Computed values

LAK on r²SCAN geometries run on amorphous InGaZnO4 of low density (5.24 g/cm³), In atom (bonded to 5 O; 3.97 Å from the defect) at interstitial H (charge -1; as H on metal; nearest metals Zn at 1.6 Å, Zn at 1.7 Å, Ga at 2.7 Å, Zn at 3.1 Å and In at 3.1 Å) (remark: such values missed their lab check, which had only other elements; a learned potential made the glass; usually not the lowest form at this charge) finished: ¹¹⁵In quadrupole coupling C_Q (eQV_zz/h) = -338 MHz